- ruthenium metal (Ru) (space group P63/mmc), Si_Ru-N_i pair, pair at 1.71 Å in a cell of 96 lattice sites, no bridging host atoms, 4 Ru in the first shell of N: RPBE on rescaled r2SCAN geometries (remark: not checked against measurements; the interaction reaches far, so further shells and periodic images may matter) binding energy (positive for attraction) 0.448 eV
- iridium (Ir) (space group Fm-3m), Ru on one Ir site paired with O displaced from the center of a second, vacant Ir site, supercell of 108 sites, pair distance 2.96 Å, ideal sites 2.72 Å apart, 1 shared host neighbour, O with 3 neighbouring Ir: PBEsol on rescaled r2SCAN geometries (remark: the same calculation in r2SCAN missed its lab check on indium's pairs in Cu and Ag; may include binding to the vacancy beside O) binding energy (positive for attraction) -0.104 eV
- single Cd atom on free-standing monolayer 1H-WS2 with a V_WS6 vacancy complex (one W and its six S neighbours missing): rev-vdW-DF2 on r2SCAN+rVV10 geometries (remark: the same calculation in r2SCAN+rVV10 missed its lab check; the empty opening is metastable) binding energy at the most stable site, relative to the free atom (positive = bound) 3.79 eV, ΔE_min (ref. adatom on pristine sheet) -3.63 eV
- nickel monosilicide (NiSi) (space group Pnma), As–As solute pair (both atoms on Si lattice sites), MnP-type structure, 96-site supercell: DFT (r2SCAN) (remark: not checked against measurements) maximum binding energy among the configurations examined (attraction positive) 0.027 eV
- copper (Cu) (space group Fm-3m), Ta_Cu–S_Cu defect pair, 108-atom host supercell: PBEsol on rescaled r2SCAN geometries (remark: the same calculation in r2SCAN missed its lab check on indium's pairs in Cu and Ag; the interaction reaches far, so further shells and periodic images may matter) maximum binding energy among the configurations examined (attraction positive) 0.285 eV
- one Ga atom on suspended single-layer 1H-MoSe2 with a vacancy cluster of one Mo plus three nearest-neighbour Se atoms, cut from the top face: HSE06+rVV10 on r2SCAN+rVV10 geometries (remark: the same calculation in r2SCAN+rVV10 missed its lab check) binding energy at the most stable site, relative to the free atom (positive = bound) 3.37 eV, saddle-point energy for passing through, measured from the free-atom limit -2.55 eV, ΔE_min (ref. adatom on pristine sheet) -2.02 eV, ΔETS for passing through the sheet (ref. adatom on pristine sheet) -1.20 eV
- single K atom on free-standing monolayer 1H-MoSe2 with a V_MoSe6 vacancy complex (one Mo and its six Se neighbours missing): RPBE on r2SCAN+rVV10 geometries (remark: the same calculation in r2SCAN+rVV10 missed its lab check; the empty opening is metastable) binding energy at the most stable site, relative to the free atom (positive = bound) 3.07 eV, saddle-point energy for passing through, measured from the free-atom limit -2.04 eV, ΔE_min (ref. adatom on pristine sheet) -2.20 eV, ΔETS for passing through the sheet (ref. adatom on pristine sheet) -1.17 eV
- molybdenum (Mo) (space group Im-3m), Cu_Mo-H_i pair, 108-site cell, d_pair = 1.68 Å, 2 host neighbors in common, CN(H–Mo) = 3: PBEsol on rescaled r2SCAN geometries (remark: not checked against measurements) binding energy (positive for attraction) 0.415 eV